the GeSiN2O(010) surface (Cm, monoclinic) (9.0 Å thick) was studied in PBEsol (remark: doubtful: it includes the strain energy of another functional's geometry), where its γ_surf equals 1.92 J/m².
the MgCd2ZnS4(11-20) surface (P3m1, trigonal) (4.0 Å thick) was studied in PW91 (remark: doubtful: it includes the strain energy of another functional's geometry), where its γ_surf equals 0.36 J/m².
the NaCl-type SnSe(110) surface (8.4 Å thick) was studied in PBEsol, where its γ_surf equals 0.32 J/m².
the SnGe2N4(010) surface (P21/m, monoclinic) (8.0 Å thick) was studied in PBEsol, where its γ_surf equals 1.83 J/m².
the TaPbSe2(11-20) surface (P-6m2, hexagonal) (5.2 Å thick) was studied in PBEsol (remark: doubtful: it includes the strain energy of another functional's geometry), where its γ_surf equals 0.96 J/m².
the FeSb2(010) surface (Pnnm, orthorhombic) (9.6 Å thick) was studied in SevenNet-l3i5 (machine-learned potential), where its γ_surf equals 0.73 J/m².
Within PBEsol, the (11-20) surface of In2GaAs3 (P3m1) (4.2 Å film) is found to have a γ_surf of 0.47 J/m².
the MnGaGe(001) surface (P4/nmm, tetragonal) (17.6 Å thick) was studied in LDA (remark: doubtful: it includes the strain energy of another functional's geometry), where its γ_surf equals 1.61 J/m².
In experiments on Si3N4 (phase not stated), the mean surface energy is 1.8 J/m² (clean powder surface). the β-Si3N4(0001) surface (P63/m, hexagonal) (4.4 Å thick) was studied in SCAN (remark: doubtful: it includes the strain energy of another functional's geometry), where its γ_surf equals 3.19 J/m².
The (11-20) surface of KInS2 (R-3m) (3.9 Å film) was studied in PET-OMat-S (machine-learned potential), where its γ_surf equals 0.10 J/m².
Within MACE-MPA-0 (machine-learned potential), the (11-20) surface of NiAs-type CrTe (P63/mmc) (8.1 Å film) is found to have a γ_surf of 0.50 J/m².
Within PBEsol, the MnP-type PtSi(001) surface (5.9 Å thick) is found to have a γ_surf of 1.70 J/m².
The (11-20) surface of ZnPbNP (P3m1) (5.7 Å film) was studied in SevenNet-l3i5 (machine-learned potential), where its γ_surf equals 0.44 J/m².
Within r2SCAN, the rocksalt PbSe(110) surface (Fm-3m, cubic) (11.0 Å thick) (remark: doubtful: it includes the strain energy of another functional's geometry) is found to have a γ_surf of 0.49 J/m².
Within PBEsol, the FeNiB(110) surface (Fmmm, orthorhombic) (3.6 Å thick) is found to have a γ_surf of 2.72 J/m².
The (001) surface of NiCr2Te4 (C2/m) (17.9 Å film) was studied in r2SCAN (remark: doubtful: it includes the strain energy of another functional's geometry), where its γ_surf equals 0.91 J/m².